AgB4O6F (C2) was studied in r2SCAN (remark: signs depend on the cell's orientation), where its electro-optic tensor element r41 equals 0.15 pm/V and its electro-optic tensor element r32 equals -0.08 pm/V.
Within r2SCAN and r2SCAN+rVV10, MgSnAsP (Cc) (remark: signs depend on the cell's orientation) is found to have an electro-optic tensor element r23 of -3.41 pm/V, an electro-optic tensor element r13 of 3.31 pm/V, an electro-optic tensor element r42 of -3.20 pm/V, an electro-optic tensor element r51 of 3.10 pm/V, an electro-optic tensor element r53 of 0.47 pm/V and an electro-optic tensor element r21 of 0.43 pm/V.